Simulation summary

r²SCAN predicts that Cu2Mg5Ba (Immm, #71) has a magnetization M of 0.00 μB per atom.
r²SCAN predicts that InAu2Ag2 (C2/c, #15) has a magnetization M of 0.00 μB per atom.
r2SCAN+rVV10 gives LiScSiO4 (Pnma) an electron density-of-states effective mass of 3.22 m_0, a hole density-of-states effective mass of 9.55 m_0, a minimum energy separation to the next conduction band for states near the CBM of 0.00 eV, a smallest principal value of the conduction-band effective mass tensor of 2.04 m_0, a m*_e along the heaviest axis of 6.30 m_0 and a splitting between the spin-up and spin-down conduction band minima of 0.00 eV.
r²SCAN predicts that the (111) surface of Y5Pt2 (C2/c) has an electron work function of 2.76 eV.
r2SCAN+rVV10 predicts that Tl3Eu (P63/mmc, #194) has a rigidity modulus of 9 GPa and an elastic modulus of 25 GPa.
r2SCAN+rVV10 gives BaCrF5 (P212121) a magnetization M of 0.00 μB per atom.
r2SCAN+rVV10 predicts that W2N (P63/mmc, #194) has an elongation of the equilibrium morphology of 1, a Wulff shape flatness of 1.11, a percentage of total facet area from the dominant form in the equilibrium morphology of 20 %, an average surface energy γ_avg of the Wulff particle of 3.44 J m-2, a formation energy ΔE_f for a 5 nm crystallite of 0.021 eV/atom and a sphericity of the Wulff shape of 0.96.
r2SCAN+rVV10 predicts that Sn7Zr10 (P-31m, #162) has a magnetization M of 0.00 μB per atom.
G0W0 with spin-orbit coupling gives ZrMgN2 (R-3m, #166) a calculated energy gap of 2.13 eV.
r2SCAN+rVV10 predicts that neutral Va_O in AgCrS2O8 (C2/m, #12) has a total magnetic moment difference (cell with one vacancy minus perfect cell) of 0.00 μB.
r²SCAN gives a (10-13)-oriented surface of Re3VZr2 (P63/mmc, #194) a surface energy γ of 2.97 J m-2.
r2SCAN+rVV10 predicts that Sc4GeSe3 (I4/mmm) has a magnetization M of 0.00 μB per atom.
r²SCAN predicts that YAG (Y3Al5O12) (Ia-3d) has a stabilisation energy of the self-trapped hole relative to the delocalised hole of 0.663 eV and an energy of the self-trapped hole level above the valence band maximum of 2.07 eV.
r²SCAN predicts that WMn8Ni9Al18 (C2/m) has a K_0 of 132 GPa.
RPBE predicts that the (100) surface of Co3CuN (Pm-3m) has a ΔE_H (RPBE) of -0.50 eV, a ΔE_N (RPBE) of -0.52 eV and a ΔE_H* − ΔE_N* (RPBE) of 0.018 eV.
r²SCAN predicts that MoZnBa2O6 (R-3m, #166) has a stabilization energy due to electron self-trapping of 0.49 eV and a separation between the self-trapped electron level and the bottom of the conduction band of 1.27 eV.